1. HF-adsorbed Si(100) (θ = 1.7 HF/nm², clean starting surface: p(2×2), buckled dimers), removal of one surface atom as SiF(g), surface unit cell of 1.18 nm²: r2SCAN+rVV10 (remark: not checked against measurements; an upper bound) removal energy (at the easiest site found, with any ligands taken from the surface) 6.09 eV